{"formula": "pristine TiN(100)", "case": "reaction SiMe(NMe2)3 → C7H20N3Si* + H* (by C-H scission, on the surface's metal atoms; SiMe(NMe2)3 = tris(dimethylamino)(methyl)silane), cell footprint 1.16 nm², gas pressure set to 10 Pa", "xc": "transition-state theory on rev-vdW-DF2//r²SCAN+rVV10", "remark": "this method missed its lab check on sticking probabilities", "Arrhenius activation energy at 250 °C, relative to the adsorbed state [eV]": 1.49, "log10 of the first-order rate constant for reaction of the adsorbed species, in s⁻¹, at 250 °C": -1.7, "log10 of the reverse rate constant in s⁻¹ at 250 °C": 3.2, "log10 of the fraction of impinging molecules that react at 250 °C": -14.5}
{"formula": "dehydrated a-SiO2 (1.4 free OH nm⁻², strained and exposed Si)", "case": "reaction O-H* + HfCl4 → O-HfCl3* + HCl at a full inhibitor layer of butanethiol (bound by BuSH → C4H9S* + H*; 0.7 per nm²), cell footprint 1.45 nm², gas pressure set to 10 Pa", "xc": "transition-state theory on optB88-vdW//r²SCAN+rVV10", "remark": "not checked against measurements; one patch of a glass that a learned potential made; the slab has a lower form; with estimated vibrations", "Arrhenius activation energy at 250 °C, relative to the adsorbed state [eV]": 0.72, "log10 of the first-order rate constant for reaction of the adsorbed species, in s⁻¹, at 250 °C": 6.2, "log10 of the reverse rate constant in s⁻¹ at 250 °C": 11.8, "log10 of the fraction of impinging molecules that react at 250 °C": -1.3}
{"formula": "OH-terminated amorphous HfO2 (6.7 OH nm⁻²)", "case": "reaction MoOF4 → MoOF3* + F*, cell footprint 1.19 nm², gas pressure set to 10 Pa", "xc": "transition-state theory on ωB97M-V//r²SCAN+rVV10", "remark": "r2SCAN+rVV10 missed its lab check on sticking probabilities; a higher saddle may lie on the way; includes a rearrangement of the surface; one patch of a glass that a learned potential made; other bonds change too; the adsorbed molecule has a nearly broken bond", "Arrhenius activation energy at 250 °C, relative to the adsorbed state [eV]": 0.96, "log10 of the first-order rate constant for reaction of the adsorbed species, in s⁻¹, at 250 °C": 4.6, "log₁₀ of the forward reaction rate per surface site (s⁻¹) at 250 °C, back reaction ignored": 4.1}
{"formula": "Cu2O(100) with 5.6 bridging OH per nm² (a model of copper's native oxide)", "case": "reaction OH* + EtOH → OEt* + H2O (EtOH = ethanol), 1.43 nm² cell, gas at 10 Pa", "xc": "transition-state theory on optB88-vdW//r²SCAN+rVV10", "remark": "r2SCAN+rVV10 missed its lab check on sticking probabilities; a lower path may exist", "Arrhenius activation energy at 250 °C, relative to the adsorbed state [eV]": 0.71, "log10 of the first-order rate constant for reaction of the adsorbed species, in s⁻¹, at 250 °C": 5.3, "log10 of the reverse rate constant in s⁻¹ at 250 °C": 6.5, "log10 of the fraction of impinging molecules that react at 250 °C": -5.0}
{"formula": "amorphous Si3N4 with 4.3 NH2 and 4.3 NH per nm²", "case": "reaction NH2* + BuSH → SBu* + NH3 (BuSH = butanethiol), 1.16 nm² cell, gas at 10 Pa", "xc": "transition-state theory on rev-vdW-DF2//r²SCAN+rVV10", "remark": "this method missed its lab check on sticking probabilities; its edge-sharing tetrahedra may be unusually reactive; one patch of a glass that a learned potential made; the slab has a lower form", "Arrhenius activation energy at 250 °C, relative to the adsorbed state [eV]": 1.02, "log10 of the first-order rate constant for reaction of the adsorbed species, in s⁻¹, at 250 °C": 1.7, "log10 of the reverse rate constant in s⁻¹ at 250 °C": 1.5, "log10 of the fraction of impinging molecules that react at 250 °C": -9.8}
{"formula": "amorphous Al2O3 with 7.2 OH per nm²", "case": "reaction C2H5S* + H2 → EtSH + H* at a full inhibitor layer of ethanethiol (bound by EtSH + OH* → C2H5S* + H2O; 4.5 per nm²), 1.11 nm² cell, gas at 10 Pa", "xc": "transition-state theory on ωB97M-V//r²SCAN+rVV10", "remark": "r2SCAN+rVV10 missed its lab check on layers' densities and losses; an approximate top, which may be no true saddle; one patch of a glass that a learned potential made; the slab has a lower form", "Arrhenius activation energy at 250 °C, relative to the adsorbed state [eV]": 1.66, "log10 of the first-order rate constant for reaction of the adsorbed species, in s⁻¹, at 250 °C": -6.1, "log10 of the reverse rate constant in s⁻¹ at 250 °C": 2.3, "log10 of the fraction of impinging molecules that react at 250 °C": -18.9}
{"formula": "clean (110) surface of tungsten", "case": "reaction Ru(dmbd)(CO)3 → C9H9O3Ru* + H* (by C-H scission; Ru(dmbd)(CO)3 = tricarbonyl(2,3-dimethylbutadiene)ruthenium), cell footprint 1.13 nm², gas pressure set to 10 Pa", "xc": "transition-state theory on optB88-vdW//r²SCAN+rVV10", "remark": "r2SCAN+rVV10 missed its lab check on sticking probabilities; with estimated vibrations", "Arrhenius activation energy at 250 °C, relative to the adsorbed state [eV]": 0.90, "log10 of the first-order rate constant for reaction of the adsorbed species, in s⁻¹, at 250 °C": 4.3, "log10 of the reverse rate constant in s⁻¹ at 250 °C": 3.5, "log10 of the fraction of impinging molecules that react at 250 °C": 0.0}
{"formula": "clean (111) surface of copper", "case": "reaction Ta(NMe2)5 → C10H29N5Ta* + H* (by C-H scission; Ta(NMe2)5 = pentakis(dimethylamido)tantalum) at a full inhibitor layer of acetylacetone (enol) (bound by Hacac → C5H7O2* + ½ H2; 2.7 per nm²), less one molecule per cell,, cell footprint 1.48 nm², gas pressure set to 10 Pa", "xc": "transition-state theory on rev-vdW-DF2//r²SCAN+rVV10", "remark": "not checked against measurements; an unconfirmed saddle; the inhibitors move aside, over an unknown barrier; with estimated vibrations", "Arrhenius activation energy at 250 °C, relative to the adsorbed state [eV]": 0.49, "log10 of the first-order rate constant for reaction of the adsorbed species, in s⁻¹, at 250 °C": 9.3, "log10 of the fraction of impinging molecules that react at 250 °C": -3.6}
{"formula": "hydroxylated m-ZrO2(-111) with 4.5 bridging OH/nm²", "case": "reaction O-[C4H12NSi]* + Zr(NMe2)4 → O-Zr(NMe2)3* + [C4H12NSi]NMe2* (Zr(NMe2)4 = tetrakis(dimethylamido)zirconium) at a full inhibitor layer of bis(dimethylamino)dimethylsilane (bound by SiMe2(NMe2)2 + H* → SiC4H12N* + C2H7N; 2.3 per nm²), cell footprint 1.33 nm², gas pressure set to 10 Pa", "xc": "transition-state theory on HSE06-D3(BJ)//r²SCAN+rVV10", "remark": "not checked against measurements; from a constrained structure, not a true saddle; the reference layer relaxed to a lower form; with estimated vibrations", "Arrhenius activation energy at 250 °C, relative to the adsorbed state [eV]": 4.05, "log10 of the first-order rate constant for reaction of the adsorbed species, in s⁻¹, at 250 °C": -32.2, "log10 of the fraction of impinging molecules that react at 250 °C": -45.6}
{"formula": "clean (110) surface of molybdenum", "case": "reaction MoOCl4 → MoOCl3* + Cl* at a full inhibitor layer of acetylacetone (enol) (bound by Hacac → C5H7O2* + ½ H2; 3.3 per nm²), cell footprint 1.54 nm², gas pressure set to 10 Pa", "xc": "transition-state theory on optB88-vdW//r²SCAN+rVV10", "remark": "not checked against measurements; an unconfirmed saddle; each molecule is taken to wait as the bound ion; the adsorbed precursor is ionized, so this holds only at about one per cell; with estimated vibrations", "Arrhenius activation energy at 400 °C, relative to the adsorbed state [eV]": 1.09, "log10 of the first-order rate constant for reaction of the adsorbed species, in s⁻¹, at 400 °C": 4.0, "log₁₀ of the forward reaction rate per surface site (s⁻¹) at 400 °C, back reaction ignored": 3.7}
{"formula": "clean (0001) surface of ruthenium", "case": "reaction RuO4 → RuO3* + O* at a full inhibitor layer of CF3COOH (bound by CF3COOH → C2O2F3* + ½ H2; 6.3 per nm²), less one molecule per cell,, cell footprint 1.57 nm², gas pressure set to 10 Pa", "xc": "transition-state theory on optB88-vdW//r²SCAN+rVV10", "remark": "not checked against measurements; from a constrained structure, not a true saddle; the inhibitors move aside, over an unknown barrier; the rate leaves out the wait in a deeper state, so may be far too fast; the top may be a constrained point on the way into the layer; with estimated vibrations", "Arrhenius activation energy at 250 °C, relative to the adsorbed state [eV]": 0.96, "log10 of the first-order rate constant for reaction of the adsorbed species, in s⁻¹, at 250 °C": 2.8, "log10 of the reverse rate constant in s⁻¹ at 250 °C": -33.2, "log10 of the fraction of impinging molecules that react at 250 °C": -10.7}
{"formula": "AlN(0001), with NH2 on three in four of the top Al atoms and NH3 on the rest, carrying the product of Mo(CO)6 → Mo(CO)5* + CO", "case": "reaction Mo(CO)5* + H2 → Mo(CO)5(H2) (which leaves the surface), cell footprint 1.00 nm², gas pressure set to 10 Pa", "xc": "transition-state theory on ωB97M-V//r²SCAN+rVV10", "remark": "not checked against measurements; the polar slab has an unscreened field", "Arrhenius activation energy at 250 °C, relative to the adsorbed state [eV]": 0.92, "log10 of the first-order rate constant for reaction of the adsorbed species, in s⁻¹, at 250 °C": 2.5, "log10 of the reverse rate constant in s⁻¹ at 250 °C": 7.6, "log10 of the fraction of impinging molecules that react at 250 °C": -9.3}
{"formula": "OH-terminated amorphous Ta2O5 (4.7 OH nm⁻²)", "case": "reaction O-H* + HfI4 → O-HfI3* + HI, cell footprint 1.27 nm², gas pressure set to 10 Pa", "xc": "transition-state theory on rev-vdW-DF2//r²SCAN+rVV10", "remark": "this method missed its lab check on sticking probabilities; includes a surface proton's move; one patch of a glass that a learned potential made; the slab has a lower form", "Arrhenius activation energy at 250 °C, relative to the adsorbed state [eV]": 0.79, "log10 of the first-order rate constant for reaction of the adsorbed species, in s⁻¹, at 250 °C": 4.0}